Task: estimate the DFT (PBE) result for tetragonal perovskite RuSrO$_{3}$ in I4/mcm (remark: doubtful: it includes the strain energy of another functional's geometry).
Answer: energy per atom referenced to the Pnma structure -11.40 meV/atom

Q: What does LDA (VWN) give for NiGe in F-43m (remark: doubtful: it includes the strain energy of another functional's geometry)?
A: The energy per atom referenced to the Pnma structure is 692.0 meV/atom.

Q: What does DFT-LDA give for beta-SnSe?
A: The energy per atom referenced to the Pnma structure is 6.19 meV/atom.

Q: What does DFT (PBEsol) give for TiSi in Cmmm (started as Amm2) (remark: doubtful: it includes the strain energy of another functional's geometry)?
A: The energy per atom referenced to the Pnma structure is 233.1 meV/atom.

Task: estimate the DFT (PBE) result for BaCl$_{2}$ in P-3m1 (remark: doubtful: it includes the strain energy of another functional's geometry).
Answer: energy per atom referenced to the Pnma structure 95.58 meV/atom

Task: estimate the DFT (r2SCAN) result for spinel Mg$_{2}$SiO$_{4}$.
Answer: energy per atom referenced to the Pnma structure 48.39 meV/atom

Q: What does PBE+D3(BJ) give for tetragonal SnSrO$_{3}$ in I4/mcm (remark: doubtful: it includes the strain energy of another functional's geometry)?
A: The energy per atom referenced to the Pnma structure is 12.14 meV/atom.

Q: What does SevenNet-l3i5 (machine-learned potential) give for HFeO$_{2}$ in Pmn2$_{1}$?
A: The energy per atom referenced to the Pnma structure is 16.89 meV/atom.

Q: What does DFT (PBE) give for NaMgF3 in Pm-3m (remark: doubtful: it includes the strain energy of another functional's geometry)?
A: The energy per atom referenced to the Pnma structure is 42.15 meV/atom.

Task: estimate the SCAN result for vaterite CaCO$_{3}$ (Ama2 model) (remark: doubtful: it includes the strain energy of another functional's geometry).
Answer: energy per atom referenced to the Pnma structure 34.11 meV/atom

Task: estimate the DFT (r2SCAN) result for HfSi in Fm-3m (remark: doubtful: it includes the strain energy of another functional's geometry).
Answer: energy per atom referenced to the Pnma structure 257.8 meV/atom

Q: What does MACE-MPA-0 (machine-learned potential) give for ThSi in Pm-3m?
A: The energy per atom referenced to the Pnma structure is 277.6 meV/atom.

Q: What does PBE+D3(BJ) give for hexagonal HgO?
A: The energy per atom referenced to the Pnma structure is 1.23 meV/atom.

Task: estimate the MACE-MPA-0 (machine-learned potential) result for AgTe in Fm-3m.
Answer: energy per atom referenced to the Pnma structure 35.73 meV/atom

Task: estimate the PBE+D3(BJ) result for BaSi$_{2}$ in I4/mmm (remark: doubtful: it includes the strain energy of another functional's geometry).
Answer: energy per atom referenced to the Pnma structure 261.5 meV/atom

Task: estimate the DFT-LDA result for cubic CsPbBr3 in Pm-3m (remark: doubtful: it includes the strain energy of another functional's geometry).
Answer: energy per atom referenced to the Pnma structure 52.76 meV/atom

Task: estimate the PBE+D3(BJ) result for CaF$_{2}$ in P4$_{2}$/mnm (remark: doubtful: it includes the strain energy of another functional's geometry).
Answer: energy per atom referenced to the Pnma structure 22.95 meV/atom

Task: estimate the revPBE result for HAlO$_{2}$ in Pmmn (remark: doubtful: it includes the strain energy of another functional's geometry).
Answer: energy per atom referenced to the Pnma structure 30.01 meV/atom

Q: What does DFT (PBE) give for B20 NiSi in P213 (remark: doubtful: it includes the strain energy of another functional's geometry)?
A: The energy per atom referenced to the Pnma structure is 105.0 meV/atom.

Task: estimate the r2SCAN+rVV10 result for cubic SrZrO3 in Pm-3m (remark: doubtful: it includes the strain energy of another functional's geometry).
Answer: energy per atom referenced to the Pnma structure 51.34 meV/atom

Q: What does WC give for ZrSi in Fm-3m (remark: doubtful: it includes the strain energy of another functional's geometry)?
A: The energy per atom referenced to the Pnma structure is 267.5 meV/atom.

Task: estimate the revPBE result for Ni2In-type CaH2 in P63/mmc (remark: doubtful: it includes the strain energy of another functional's geometry).
Answer: energy per atom referenced to the Pnma structure 63.08 meV/atom

Task: estimate the MACE-MPA-0 (machine-learned potential) result for TiO$_{2}$(B) in C2/m (remark: doubtful).
Answer: energy per atom referenced to the Pnma structure 0.17 meV/atom

Task: estimate the DFT (PBEsol) result for GeS in P63/mmc (remark: doubtful: it includes the strain energy of another functional's geometry).
Answer: energy per atom referenced to the Pnma structure 119.7 meV/atom